Calculations on gaseous Zr(OEt)2 (name: diethoxozirconium) with ωB97M-V//ωB97X-D3(BJ) (remark: a ground state's spin is unsure; spin-contaminated) yield a multiplicity of the most stable spin state of 1.

Calculations on gaseous PtCl(CO)2 with ωB97M-V//ωB97X-D3(BJ) yield a lowest-energy spin multiplicity of 2.

Calculations on gaseous FeCl(CO)3⁺ (cation of: tricarbonylchloroiron) with ωB97M-V//ωB97X-D3(BJ) yield a multiplicity of the most stable spin state of 5.

Calculations on gaseous CoHCl3 with ωB97M-V//ωB97X-D3(BJ) (remark: spin-contaminated; a species has a lower, rearranged form) yield a lowest-energy spin multiplicity of 2.

Calculations on gaseous Ti(C5Me5)⁻ (anion of: (pentamethylcyclopentadienyl)titanium) with ωB97M-V//ωB97X-D3(BJ) (remark: a ground state's spin is unsure) yield a multiplicity of the most stable spin state of 3.

Calculations on gaseous IrClBr3 (name: tribromochloroiridium) with ωB97M-V//ωB97X-D3(BJ) (remark: a ground state's spin is unsure) yield a multiplicity of the most stable spin state of 2.

With ωB97M-V//ωB97X-D3(BJ), we obtain for gaseous PtOF⁻ (anion of: fluorooxoplatinum) a multiplicity of the most stable spin state of 3.

With ωB97M-V//PBE0-D3(BJ), we obtain for gaseous Re(CF3)(CO)5 a multiplicity (2S + 1) of the ground state of 1.

Calculations on gaseous V(iBu)Cl3 with ωB97M-V//PBE0-D3(BJ) yield a multiplicity (2S + 1) of the ground state of 2.

Calculations on gaseous PbCl with ωB97M-V//PBE0-D3(BJ) (remark: spin-orbit coupling is treated only roughly) yield a multiplicity (2S + 1) of the ground state of 2.

Calculations on gaseous SiH2(NsBu2)⁺ (cation of: (di-sec-butylamido)dihydridosilicon) with ωB97M-V//ωB97X-D3(BJ) yield a multiplicity of the most stable spin state of 1.

Calculations on gaseous AlHBr⁻ (anion of: bromohydridoaluminium) with ωB97M-V//ωB97X-D3(BJ) yield a multiplicity of the most stable spin state of 1.

Calculations on gaseous RuCl4⁺ (cation of: ruthenium tetrachloride) with ωB97M-V//ωB97X-D3(BJ) yield a multiplicity of the most stable spin state of 2.

With ωB97M-V//ωB97X-D3(BJ), we obtain for gaseous Ru(C6H6)⁺ (cation of: (benzene)ruthenium) a multiplicity of the most stable spin state of 2.

With ωB97M-V//ωB97X-D3(BJ), we obtain for gaseous Sn(nBu)Cl2⁺ (cation of: butyldichlorotin) a multiplicity of the most stable spin state of 1.

With ωB97M-V//ωB97X-D3(BJ), we obtain for gaseous MoMe (name: methylmolybdenum) a multiplicity of the most stable spin state of 6.

With ωB97M-V//ωB97X-D3(BJ), we obtain for gaseous Ir(N(CH3)2)F5 (remark: spin-contaminated) a lowest-energy spin multiplicity of 2.

Calculations on gaseous MoCp2(OMe)⁻ (anion of: bis(cyclopentadienyl)(methoxo)molybdenum) with ωB97M-V//ωB97X-D3(BJ) yield a multiplicity of the most stable spin state of 1.

With ωB97M-V//PBE0-D3(BJ), we obtain for gaseous Co(acac)3 (acac: acetylacetonate) a multiplicity of the electronic ground state of 1.

Calculations on gaseous Co(MeCp)(CO)2 with ωB97M-V//PBE0-D3(BJ) yield a multiplicity (2S + 1) of the ground state of 1.

Calculations on gaseous Mg(OH)⁻ (anion of: hydroxomagnesium) with ωB97M-V//ωB97X-D3(BJ) yield a multiplicity of the most stable spin state of 1.

With ωB97M-V//ωB97X-D3(BJ), we obtain for gaseous Rh(C5Me5)(C2H4)⁻ (anion of: (ethylene)(pentamethylcyclopentadienyl)rhodium) a multiplicity of the most stable spin state of 2.

Calculations on gaseous SbMe2⁺ (cation of: dimethylantimony) with ωB97M-V//ωB97X-D3(BJ) yield a multiplicity of the most stable spin state of 1.

Calculations on gaseous Ni(PH3) (name: (phosphine)nickel) with ωB97M-V//ωB97X-D3(BJ) yield a multiplicity of the most stable spin state of 1.